Computed values

* YAgHfS4 (#74), neutral vacant Y site (Va_Y), 28-site supercell: GGA-PBEsol (remark: doubtful) total spin magnetic moment of the cell 0.274 μB, maximum site-projected spin moment 0.034 μB